DFT results

With PBE0-D3(BJ)/SMD//B3LYP-D4, we obtain for the aqueous cleavage of the B-N bond of B(OH)2-NHBH2 (a cluster model of boron nitride) by HF2⁻ (associative pathway, 3 additional explicit waters, etchant concentration 1 mol/L) (remark: this method missed its lab check) a Gibbs free energy of association of the separated reactants into the reactant complex at 25 °C of 15.9 kJ/mol, a free energy of the B–F bond-forming transition state TS1 relative to the isolated reactants at 25 °C of 53.9 kJ/mol, a ΔG of the first intermediate (adduct) vs. separated reactants at 25 °C of 30.0 kJ/mol, a free energy of the hydrogen-transfer transition state TS2 with respect to the isolated reactants at 25 °C of 66.3 kJ/mol, a ΔG(separated reactants → adduct Int2) at 25 °C of 63.5 kJ/mol and a Gibbs free energy of the product complex relative to the separated reactants at 25 °C of -22.5 kJ/mol. With DFT (r2SCAN), we obtain for interstitial oxygen in an amorphous HfO$_2$ stack between TiN(001) electrodes (electrode side of interface 1, 3.2 Å from the interface, 8.6×10¹³ /cm²) (remark: one site in one model; only its sign was checked against measurements) a shift in electron barrier height (positive if the EWF increases) of -0.01 eV. With PBE0-D3(BJ)//ωB97X-D3(BJ), we obtain for the InO + Cl⁺ + 2e⁻ channel in the electron ionization of gas-phase InOCl (remark: not checked against measurements) an E$_{th}$ (thermochemical, 0 K) of 16.11 eV. With a collision-limit estimate on CCSD(T)//PBE0-D3(BJ), we obtain for the gas-phase reaction AuCl(NH3) → AuCl + NH3 (remark: not checked against measurements) a maximum possible log10 k∞ at 200 °C, k∞ in s⁻¹ of -3.7, a maximum possible log10 k∞ at 300 °C, k∞ in s⁻¹ of 0.0 and a maximum possible log10 k∞ at 400 °C, k∞ in s⁻¹ of 2.6.